SiO2(101) surface (α-cristobalite) bearing 4.9 OH/nm² as single silanols, reaction O-AlMe2* + O3 → O-AlMe(CH2-OOOH)* (oxidant's insertion; following O-H* + AlMe3 → O-AlMe2* + CH4; the grafted Al is bonded to one O and one OH of the surface), 1.63 nm² cell by HSE06-D3(BJ)//r2SCAN+rVV10 (remark: not checked against measurements) -> adsorption energy before reaction (negative if bound) -0.24 eV, reaction energy (from the separated reactants to the product) -1.92 eV
otherwise hydrogen-covered silicon (110) surface, reaction SiH4(g) → SiH3* + H* (dissociative adsorption; SiH3 goes to the Ge atom and H to the Si atom) at two bonded surface atoms (bare Si and bare Ge), 1.25 nm² cell by RPBE//r2SCAN+rVV10 (remark: not checked against measurements) -> adsorption energy before reaction (negative if bound) 0.17 eV, reaction energy (from the separated reactants to the product) -1.30 eV
clean silicon (001) surface with a 2×1 reconstruction, reaction GeH3Cl(g) → GeH3* + Cl* (dissociative adsorption; the two halves go to facing atoms of two dimer rows) at whichever two nearby dimer atoms give the lowest path (bare Si and bare Si), 2.36 nm² cell by RPBE//r2SCAN+rVV10 (remark: not checked against measurements) -> adsorption energy before reaction (negative if bound) 0.04 eV, reaction energy (from the separated reactants to the product, at the best site found) -1.99 eV
fluorinated m-HfO2(-111) with 18.3 F/nm², ligand transfer F* + SiCl3(CH3) → Cl* + SiFCl2(CH3), which hands Cl to a top Hf atom (originally bonded to 5 F and 3 O), 1.31 nm² cell by r2SCAN+rVV10 (remark: not checked against measurements; the starting site has a lower form; the surface is metastable, as it has a lower form) -> adsorption energy before reaction (negative if bound) -0.49 eV, reaction energy (from the separated reactants to the adsorbed products, before desorption) -0.27 eV, reaction energy (from the separated reactants to the separated products, in the surface's lowest form found) -0.09 eV
β-Si3N4(0001) terminated with 6.0 NH2 and 6.0 NH groups per nm², reaction N-SiHCl2* + NH3 → N-SiHCl(NH2)* + HCl (co-reactant's ligand exchange; following N-H* + SiHCl3 → N-SiHCl2* + HCl; the grafted Si is bonded to one NH of the surface), 1.50 nm² cell by rev-vdW-DF2//r2SCAN+rVV10 (remark: not checked against measurements) -> adsorption energy before reaction (negative if bound) -0.35 eV, reaction energy (from the separated reactants to the separated products) 0.47 eV, reaction energy (from the separated reactants to the separated products, at the best site found) 0.41 eV, reaction energy (from the separated reactants to the adsorbed products, before desorption) 0.04 eV, desorption energy of the gaseous product 0.43 eV